Simulation summary

| compound | case | theory | remark | result |
|---|---|---|---|---|
| dissociative electron ionisation of an isolated W(C2H4)(CO)5 molecule into W(CO)5⁺, neutral C2H4 and 2 outgoing electrons | - | r²SCAN-D4//ωB97X-D3(BJ) | not checked against measurements | thermochemical onset at 0 K 9.96 eV |
| B3 aluminum phosphide | C_Al | DD-RSH-CAM | a lower state may be missing; a further charge may be stable; this method missed its lab check | highest stable charge q 1 e; lower end of the stable charge-state range -1 e |
| reaction TiCpCl* → TiCl* + (Cp)* on Si-terminated C49-TiSi2(021) (axes a < c < b) | - | optB88-vdW//rev-vdW-DF2 | this method puts whole depositions too far uphill; the surface itself rearranges | reaction energy E_rxn, non-interacting separate adsorbates 1.06 eV |
| bare W(110) | reaction HfCpCl3 → Hf(C5H5)Cl2* + Cl* (HfCpCl3 = trichloro(cyclopentadienyl)hafnium), 1.13 nm² cell, gas at 10 Pa | transition-state theory on rev-vdW-DF2//r²SCAN+rVV10 | this method missed its lab check on sticking probabilities; an upper limit; no saddle was found; the adsorbed molecule has a nearly broken bond | lg(r_net / s⁻¹) per site, competing pathways excluded, T = 150 °C 4.1; lg(r_net / s⁻¹) per site, competing pathways excluded, T = 250 °C 4.1; lg(r_net / s⁻¹) per site, competing pathways excluded, T = 350 °C 4.1; lg(r_net / s⁻¹) per site, competing pathways excluded, T = 450 °C 4.0 |